DFT results

[r²SCAN with HSE06 band edges] zinc-blende BP [F-43m], Mn on B's site, in the growth that favours it most, with chemical potentials relative to the elements of -0.71 eV for Mn and -0.46 eV for B (remark: the defect may not keep this charge in a larger cell; not checked against measurements): ΔE_f(q = +2) with the Fermi energy at the VBM = 2.97 eV, ΔE_f(q = -2) with the Fermi energy at the VBM = 7.82 eV
[rev-vdW-DF2//r²SCAN+rVV10] (110) CuCl, reaction Cu* + Cl* + 2 SMe2(g) → Cu vacancy + CuCl(SMe2)2(g) at a top Cu atom (originally bonded to 3 Cl), 1.60 nm² surface cell (remark: not checked against measurements; the whole slab distorted, so it may not be the real surface): total reaction energy per atom removed = 0.16 eV
[RPBE on r²SCAN+rVV10 geometries] ferroelectric orthorhombic (Pca2_1) Hf0.5Zr0.5O2(001) sandwiched between short-circuited Si-terminated CoSi2(001) electrodes, 8 cation planes thick, ordered alloy, fluorite-type CoSi2 strained to fit the film, abrupt single-domain model, polarization counted from cubic fluorite, with 1 O removed for each outermost cation at its top interface, at the bottom electrode (remark: the same calculation in r2SCAN+rVV10 missed its lab check; the electrode is strained by up to 5.1%; electrons in the film probably pin an interface's barrier; includes any change in the interface's bonding): Δφ_Bn on switching P from pointing toward the electrode to pointing away from it = -0.31 eV
[ωB97M-V/SMD//B3LYP-D4] third intermediate in the aqueous cleavage of the Si-N bond of Si(NHSiH3)2F-NHSiH3 (a cluster model of silicon nitride) by water (helped by acetic acid), 3 further explicit waters, etchant at 1 mol/L, associative path; at this point: adduct: WBI(Si–N_leaving) = 0.41, central Si atomic charge (IAO) = 1.78 e, charge of the departing N atom in the intrinsic atomic orbital basis = -0.94 e, Wiberg bond index of the newly formed Si–O bond = 0.67
[DFT-r2SCAN] a-InZnO (In:Zn = 5:1), O atom (bonded to 3 In and 1 Zn; 3.88 Å from the defect) at an O vacancy with one H 4.1 Å away (charge +1; as H on metal; the missing O was bonded to 4 In; the metals nearest to the vacant site are In at 2.2 Å, In at 2.3 Å, In at 2.5 Å, In at 2.7 Å and Zn at 2.9 Å) (remark: not checked against measurements; a learned potential made the glass; without the cell's charged background, about 0.2 eV higher per unit of positive charge; with the core hole its sign may differ): initial-state chemical shift of the O 1s binding energy from its mean in the defect-free film = 0.20 eV, initial-state ΔBE(O 1s) vs. the same atom without the defect = 0.05 eV
[B2GP-PLYP-D3(BJ)//ωB97X-D3(BJ)] the gas-phase ion-pair formation e⁻ + InCl2(SMe) → InCl2⁻ + SMe⁺ (rearranged) + e⁻ (remark: not checked against measurements): thermochemical threshold at 0 K = 7.34 eV
[LAK on r²SCAN geometries] a-GaZnO (Ga:Zn = 5:1), O atom (bonded to 2 Ga and 1 Zn at 1.85 to 1.95 Å), defect-free quenched configuration #8 (remark: such values missed their lab check; a learned potential made the glass; the sign means little, as η is near 1): nuclear quadrupole coupling constant C_Q of ¹⁷O = -3.19 MHz
[r²SCAN molecular dynamics] fluorinated m-HfO2(-111) (18.3 F/nm²), one impact of a neutral 75 eV Ar atom, incident along the normal, aimed at a point 0.1 Å from the middle of the widest gap between the top atoms, on a line that passes 1.73 Å from F 1.0 Å above the top and 1.85 Å from F 0.3 Å above the top, slab at 0 K, depths below the host's highest atom, negative above it (remark: one trajectory, not a mean): projectile kinetic energy at 25.5 fs = 32.77 eV, projectile kinetic energy at 36.9 fs = 18.91 eV, projectile kinetic energy at 44.3 fs = 18.45 eV, projectile kinetic energy at 51.9 fs = 18.32 eV, projectile kinetic energy at 65.8 fs = 18.17 eV
[transition-state theory on HSE06-D3(BJ)//r²SCAN+rVV10] SiO2(101) surface (α-cristobalite) bearing 4.9 OH/nm² as single silanols, reaction O-Sb(OEt)2* + H2S → O-Sb(OEt)(SH)* + EtOH (co-reactant's ligand exchange; following O-H* + Sb(OEt)3 → O-Sb(OEt)2* + EtOH; the grafted Sb is bonded to one O of the surface), 1.63 nm² surface cell (remark: r2SCAN+rVV10 missed its lab check on barriers): log rate (base 10, s⁻¹ per free site) with the gas at 1 Torr as the initial state, at 100 °C = 1.3, log rate (base 10, s⁻¹ per free site) with the gas at 1 Torr as the initial state, at 200 °C = 1.3, log rate (base 10, s⁻¹ per free site) with the gas at 1 Torr as the initial state, at 300 °C = 1.4, log rate (base 10, s⁻¹ per free site) with the gas at 1 Torr as the initial state, at 400 °C = 1.4, lg(k/s⁻¹), adsorbed state → TS, at 100 °C = 5.8, lg(k/s⁻¹), adsorbed state → TS, at 200 °C = 6.9
[r²SCAN+rVV10//rev-vdW-DF2] reaction HCOOH* → HCO* + OH* on Ru(0001) precovered with 1.3 dmbd per nm², 1.59 nm² cell, dmbd: 2,3-dimethylbutadiene (remark: the same calculation in rev-vdW-DF2 missed its lab check on clean surfaces' barriers; the clean surface's cell may differ in width): transition-state energy relative to that on the clean surface, both referenced to the gas phase = -0.06 eV
[DFT-PBEsol] Ni [Fm-3m, no. 225], unsupported nanowire of diameter 0.73 nm with its axis along [100], made, 14 atoms/cell (remark: not checked against measurements): E − E_bulk per atom at 0 K = 1.043 eV per atom, surface excess energy based on nominal area at 0 K = 2.94 J/m²
[RPBE//rev-vdW-DF2] the reaction cyclo[C(CH)CCCHCH(O)]* → cyclo[C(CH)CCCCH(O)]* + H* on Ir(100): forward activation barrier from the adsorbed reactant = 1.04 eV
[DFT-r2SCAN] WSi2 [I4/mmm, no. 139], Cl at an interstitial site (Cl_i), 1 bar Cl2 atmosphere, in the absence of compound formation (remark: not checked against measurements): log₁₀ c_eq (dissolved Cl atoms per host atom, T = 100 °C) = -125.4, log₁₀ c_eq (dissolved Cl atoms per host atom, T = 400 °C) = -71.7, log₁₀ c_eq (dissolved Cl atoms per host atom, T = 800 °C) = -46.7
[HISS] β-Si3N4, Hf–vacancy complex (Hf_Si–V_N), N sublattice position coordinated by 3 Si atoms, mean separation 1.74 Å, total spin magnetization 1 μB (charge state -2), 0 μB (charge state -3) (remark: such values missed their lab check): emission FWHM at 0 K for hole capture in charge state -3 = 0.65 eV
[DD-RSH-CAM] tetragonal ZrO2, Ca dopant on a Zr site (Ca_Zr): magnitude of the Ca displacement from its lattice site for defect charge 0 = 0.09 Å
[r²SCAN with half a core hole] amorphous In-Ga-Zn oxide (In:Ga:Zn = 2:1:2), O atom (neighbours Ga at 1.89 Å (which has 5 O), Ga at 1.92 Å (5 O), In at 2.17 Å (5 O)), defect-free, quenched sample 6, 1 eV broadening, energy scale calibrated to ZnO's measured peak (remark: not checked against measurements; a learned potential made the glass): peak absorption cross section at the oxygen K edge (1st peak out of 4) = 1.03 Mb, peak absorption cross section at the oxygen K edge (2nd peak out of 4) = 0.89 Mb, O K-edge absorption cross section at the 3rd of 4 peaks = 0.87 Mb, oxygen K-edge X-ray absorption cross section at peak 4 of 4 = 0.51 Mb